Simulation summary

compound; case; method; remark; ΔE_rxn (species adsorbed separately) [eV]
SiH2N(C(CH3)(NCH3))(CH3)* → Me-amd* + SiH2* on the Ru(10-15) surface; Me-amd: N,N'-dimethylacetamidinate; optB88-vdW//rev-vdW-DF2; not checked against measurements; -0.30